## amorphous phase of In-Ga-Zn-O with 3:2:1 cation stoichiometry, Ga atom (bonded to 4 O at 1.81 to 1.90 Å), defect-free, melt-quenched sample 3
LAK on r2SCAN geometries results
remark: such values missed their lab check; a learned potential made the glass; the sign means little, as η is near 1
⁷¹Ga QCC (C_Q): -13.6 MHz

## β-carborundum, Ag_Si center, lowest formation energy configuration for each q
DFT (r2SCAN) results
remark: not checked against measurements
lowest eigenvalue of the elastic dipole tensor in charge state +1, with the Fermi level at the VBM (positive for lattice expansion): 6.6 eV
middle principal elastic dipole moment at charge +1, Fermi level at VBM (sign convention: positive expands the crystal): 13.8 eV
largest principal value of the elastic dipole tensor in charge state +1 with the Fermi level at the VBM (positive for lattice expansion): 13.8 eV

## pre-reactive complex in the gas-phase insertion reaction of WOF₄ with SiHCl to give WO(SiHClF)F₃, 2S+1 = 1
r2SCAN-D4//ωB97X-D3(BJ) results
remark: not checked against measurements
enthalpy minus the summed enthalpies of the isolated reactants, all at 298 K: -66.9 kJ mol⁻¹

## a bilayer of SnSSe (Se-Sn-S from the bottom) on ZrSe2 in AbC AbC stacking, sites lettered from the bottom, anions in capitals, strained to a common lattice
optB86b-vdW results
remark: not checked against measurements
valence band edge referenced to the upper vacuum level: -6.035 eV
E_CBM w.r.t. the vacuum above the top surface: -5.748 eV